When CaAl2SiC3 [Pnma] is calculated with r2SCAN meta-GGA, the heat of formation is -0.21 eV per atom. We ran r2SCAN meta-GGA on the (10-11) face of La2Pd12Si7 [P-3] and found that its work function is 3.79 eV. We ran r2SCAN meta-GGA on Mn2Al9 [P21/c] and found that its shear modulus of elasticity is 71 GPa and its Young modulus is 170 GPa. We ran r2SCAN+rVV10 on CuAuO(SeO3) [P-1] and found that its cell volume per atom is 14.0 Å^3/atom.